DFT results

r²SCAN+rVV10 predicts that YPSe3S in P-1 has a bulk-to-shear modulus ratio of 1.67, a speed of longitudinal sound waves of 2.94 km s⁻¹, a S-wave velocity VS of 1.70 km s⁻¹, a mean sound velocity vm of 1.89 km s⁻¹, a θ_Debye of 188 K and a theoretical minimum κL of 0.40 W/m-K.
r²SCAN+rVV10 predicts that La6Ge2PTe3 in C2/m has a Drude plasma energy ħΩ_p of 2.54 eV, a root-mean-square Fermi velocity of 5.74 ×10⁵ m/s, a ρ0λ product of 44.7 ×10⁻¹⁶ Ω m², a lowest free-carrier plasma energy of 2.18 eV, a maximum Drude plasma frequency of 2.83 eV and a resistivity–mean free path product along the best axis of 37.5 ×10⁻¹⁶ Ω m².